{"formula": "monoclinic Ni₂AgCu₃", "sg": "Pm, no. 6", "case": "+1.2% biaxial strain in the (001) plane", "xc": "LDA", "atomic volume [A^3/atom]": 12}
{"formula": "rhombohedral ZrVN₂", "sg": "R3̄m, no. 166", "case": "at 6 GPa", "xc": "PBEsol", "DOS near EF (about ±0.2 eV) [states/eV per atom]": 0.469, "mean Fermi velocity ⟨vF⟩ [10⁵ m/s]": 4.650}
{"formula": "CuZr", "sg": "Pm-3m", "case": "+1% biaxial strain in the (111) plane", "lab value": "unstrained CuZr (CsCl type, Pm-3m): a = 3.262 Å; unstrained CuZr (amorphous, metallic glass): density 7.33 g/cm³", "xc": "PBEsol", "unit-cell edge length a [angstrom]": 3.236, "crystal density [g/cm³]": 7.584, "average nearest-neighbor distance ⟨dNN⟩ [angstrom]": 2.766, "minimum distance from Cu to its nearest neighbors [angstrom]": 2.766, "maximum distance from Cu to its first-shell neighbors [angstrom]": 2.815, "out-of-plane strain normal to (111) [%]": -0.947}
{"formula": "tetragonal Fe₄Pd₇Cu₁₇", "sg": "P4/mmm, no. 123", "xc": "PBE", "magnetization M [μB per atom]": 0.4}